Computed values

CaLaFeWO6 (P1, #1)
functional: r2SCAN+U and HSE06
remark: signs depend on the cell's orientation
piezoelectric strain coefficient (d31): -1.2 pC/N
piezoelectric strain coefficient (d32): 0.3 pC/N
piezoelectric strain coefficient (d33): 1.1 pC/N
piezoelectric strain coefficient (d34): -0.4 pC/N
piezoelectric strain coefficient (d35): 4.3 pC/N
piezoelectric strain coefficient (d36): -2.1 pC/N

Ti6Sn2As (P-62m)
functional: r²SCAN
resistivity at 300 K (a): 140 μΩ cm
resistivity at 300 K (c): 26 μΩ cm

AgNi2TeO6 (P1, #1), 300 K
functional: r2SCAN+U
cubic forces at classical thermal displacements percent of harmonic: 16
four phonon percent of heat carrying phonons scattering: 8
tunnelling percent of conductivity: 4

CsCl-type BaSe
functional: r2SCAN and r2SCAN+rVV10
highest polar longitudinal frequency: 171 cm-1
measured: BaSe (Fm-3m): zone-centre LO phonon 156 cm⁻¹